Simulation summary

According to r2SCAN with HSE06 band edges, an Au$_5$Sn contact on Ga$_2$AsSb(001) (remark: this method failed its lab check) has an n-type barrier height of 0.27 eV and a p-type barrier height of 0.15 eV.
According to r2SCAN, a PdGa$_5$ contact on 6H-SiC(000$\bar{1}$) has an interface energy per unit area of 1.39 J m-2.
According to r2SCAN+rVV10 with HSE06 band edges, fcc Ni(100)/monoclinic YTaO$_4$(11$\bar{1}$) (remark: this method failed a lab check: a barrier's change between two metals on one substrate) has an n-type barrier height of 1.70 eV and a p-type barrier height of 3.93 eV.
At the HSE06 with spin–orbit coupling level, the AlGaN (Al fraction 0.3125)–GaN heterointerface, strained to Al$_{0.4375}$Ga$_{0.5625}$N (10$\bar{1}$0) shows a conduction band offset ΔE$_c$ (positive if lower in Al$_{0.3125}$Ga$_{0.6875}$N) of -0.314 eV, a computed energy gap of Al$_{0.3125}$Ga$_{0.6875}$N of 3.951 eV and a computed energy gap of GaN of 3.364 eV.